Simulation summary

CCHCCHC* → CCHC* + CHC* on Ru(0001) | RPBE//rev-vdW-DF2 (remark: not checked against measurements) | reaction energy E_rxn, non-interacting separate adsorbates 0.13 eV